Simulation summary

1. tetragonal BaNi2P2 (space group I4/mmm, no. 139), +2% biaxial strain parallel to (001), zero out-of-plane strain: GGA-PBEsol theoretical band gap 0.00 eV; vs experiment: unstrained BaNi2P2 (122 type, I4/mmm): band gap 0 eV (a metal, no gap)
2. rhombohedral PtTiN2 (space group R-3m, no. 166), external pressure of 15 GPa: WC mean density of states in a window of roughly ±0.2 eV centred on EF 0.678 states/eV per atom, mean carrier speed at the Fermi energy 3.540 10⁵ m/s